{"compound": "Sn2ZnO3", "space_group": "C2/m", "method": "r2SCAN", "density [g/cm³]": 5.827, "mean distance to the nearest neighbour [Å]": 2.006, "lattice constant a [Å]": 6.406, "lattice constant b [Å]": 11.34, "lattice constant c [Å]": 5.568, "β of the conventional cell [°]": 98.73}
{"compound": "Ag2Ga2S3Se", "space_group": "R3m", "method": "BEEF-vdW", "energy of formation [eV/atom]": -0.14}